{"compound": "parallel bilayer of MgI2 midway between AbC AbC and AbC BcA stacking", "system": "sites lettered from the bottom, anions in capitals", "method": "optB86b-vdW", "remark": "not checked against measurements; sensitive to the choice of valence shells", "ΔE_stack vs. AbC AbC [meV per unit cell]": 16.70, "vertical separation between the closest atomic planes of neighboring layers [Å]": 3.635}
{"compound": "bilayer of SnSSe (S-Sn-Se from the bottom) in AbC BcA stacking", "system": "sites lettered from the bottom, anions in capitals", "method": "optB86b-vdW", "remark": "not checked against measurements; sensitive to the choice of valence shells", "ΔE_stack vs. AbC AbC [meV per unit cell]": 24.45, "vertical separation between the closest atomic planes of neighboring layers [Å]": 3.084}
{"compound": "ZrSSe (S-Zr-Se from the bottom) on HfSe2 bilayer midway between AbC AbC and AbC BcA stacking", "system": "sites lettered from the bottom, anions in capitals, strained to a common lattice", "method": "optB86b-vdW", "remark": "not checked against measurements; sensitive to the choice of valence shells", "ΔE_stack vs. AbC AbC [meV per unit cell]": 28.56, "vertical separation between the closest atomic planes of neighboring layers [Å]": 3.137}
{"compound": "bilayer of ZrSSe (S-Zr-Se from the bottom) with its upper layer shifted 5/12 of the cell's long diagonal from AbC CaB stacking", "system": "sites lettered from the bottom, anions in capitals, AbC AbC is at 1/3", "method": "r2SCAN+rVV10", "remark": "not checked against measurements", "ΔE_stack vs. AbC AbC [meV per unit cell]": 11.84, "vertical separation between the closest atomic planes of neighboring layers [Å]": 3.119, "dipole potential step (upper vacuum relative to lower vacuum) [mV]": -125.7}
{"compound": "a bilayer of SnSSe (S-Sn-Se from the bottom) on HfSe2 midway between AbC AbC and AbC BcA stacking", "system": "sites lettered from the bottom, anions in capitals, strained to a common lattice", "method": "DFT (LDA)", "remark": "not checked against measurements; rough, as the gap is nearly or fully closed", "ΔE_stack vs. AbC AbC [meV per unit cell]": 34.76, "vertical separation between the closest atomic planes of neighboring layers [Å]": 2.962, "dipole potential step (upper vacuum relative to lower vacuum) [mV]": 190.9}
{"compound": "a parallel bilayer of CdI2-type CaBr2 with its upper layer shifted 5/6 of the cell's long diagonal from AbC CaB stacking", "system": "sites lettered from the bottom, anions in capitals, AbC AbC is at 1/3", "method": "r2SCAN+rVV10", "remark": "not checked against measurements", "ΔE_stack vs. AbC AbC [meV per unit cell]": 40.61, "vertical separation between the closest atomic planes of neighboring layers [Å]": 3.618}
{"compound": "two-layer slab of CdI2-type PbCl2 stacked parallel as AbC BcA", "system": "sites lettered from the bottom, anions in capitals", "method": "optB86b-vdW", "remark": "not checked against measurements", "ΔE_stack vs. AbC AbC [meV per unit cell]": -13.38, "vertical separation between the closest atomic planes of neighboring layers [Å]": 2.669, "interlayer shear phonon frequency with the layers treated as rigid [cm-1]": 18.9, "interlayer breathing mode frequency in the rigid-layer approximation [cm-1]": 26.2}
{"compound": "bilayer of BiTeCl (Cl-Bi-Te from the bottom) on BiTeCl (Te-Bi-Cl from the bottom) midway between AbC AbC and AbC BcA stacking", "system": "sites lettered from the bottom, anions in capitals", "method": "r2SCAN+rVV10", "remark": "not checked against measurements", "ΔE_stack vs. AbC AbC [meV per unit cell]": 17.19, "vertical separation between the closest atomic planes of neighboring layers [Å]": 2.890}
{"compound": "ZrSSe/ZrS2 heterobilayer, ZrSSe top layer (S-Zr-Se from below) offset by 5/6 of the cell's long diagonal from AbC CaB stacking", "system": "sites lettered from the bottom, anions in capitals, strained to a common lattice, AbC AbC is at 1/3", "method": "r2SCAN+rVV10", "remark": "not checked against measurements", "ΔE_stack vs. AbC AbC [meV per unit cell]": 50.81, "vertical separation between the closest atomic planes of neighboring layers [Å]": 3.356, "dipole potential step (upper vacuum relative to lower vacuum) [mV]": -50.6}
{"compound": "bilayer of HfSSe (Se-Hf-S from the bottom) on HfSSe (S-Hf-Se from the bottom) in AbC BcA stacking", "system": "sites lettered from the bottom, anions in capitals", "method": "r2SCAN+rVV10", "remark": "not checked against measurements", "ΔE_stack vs. AbC AbC [meV per unit cell]": 20.93, "vertical separation between the closest atomic planes of neighboring layers [Å]": 3.277, "interlayer shear phonon frequency with the layers treated as rigid [cm-1]": 10.1, "interlayer breathing mode frequency in the rigid-layer approximation [cm-1]": 27.3}
{"compound": "AbC CaB stacking of parallel MgCl2 on PtS2", "system": "sites lettered from the bottom, anions in capitals, strained to a common lattice", "method": "optB86b-vdW", "remark": "not checked against measurements", "ΔE_stack vs. AbC AbC [meV per unit cell]": 59.80, "vertical separation between the closest atomic planes of neighboring layers [Å]": 3.642, "dipole potential step (upper vacuum relative to lower vacuum) [mV]": 88.7}
{"compound": "a bilayer of SnSSe (S-Sn-Se from the bottom) on SnSe2 with its upper layer shifted 1/6 of the cell's long diagonal from AbC CaB stacking", "system": "sites lettered from the bottom, anions in capitals, strained to a common lattice, AbC AbC is at 1/3", "method": "r2SCAN+rVV10", "remark": "not checked against measurements", "ΔE_stack vs. AbC AbC [meV per unit cell]": 55.81, "vertical separation between the closest atomic planes of neighboring layers [Å]": 3.505, "dipole potential step (upper vacuum relative to lower vacuum) [mV]": 282.2}